DFT results

We ran r2SCAN+rVV10 on the band of the antisymmetric C-H stretch of CH3 bonded to Si (4 modes per cell) at the reacting site after the step O-H* + SiMe3(OMe) → O-SiMe2(OMe)* + CH4 on amorphous SiO2 with 4.1 OH per nm² (1.5 nm² cell) (remark: not checked against measurements; one small patch, and a learned potential made the glass; the product may have lower forms) and found that its absolute IR intensity A per cell (E-field perpendicular to the surface) is 4.4 km/mol.